Formula, Space group, Case, Theory, Result
BaRh2Ge2, I4/mmm, "(101) surface, 11.8 Å film", r²SCAN, average distance from each atom to its closest neighbor 2.612 angstrom; geometric slab thickness excluding atomic radii 10.66 angstrom; shortest interatomic distance 2.358 angstrom
(11-20) Al₂Ga₃N₃P₂ surface, #160, 6.8 Å slab, LDA, EA 4.39 eV
In3Al2AsSb4, C2, -, HSE, lattice parameter along the a axis 14.01 angstrom; b 6.297 angstrom; lattice parameter c 9.937 angstrom; D_calc 5.125 g/cm³; average distance from each atom to its closest neighbor 2.632 angstrom; lattice angle β of the conventional cell 134.8 deg
(100) Cd₅S₂Se₃ surface, #44, 4.2 Å slab, HSE, calculated energy band gap 2.91 eV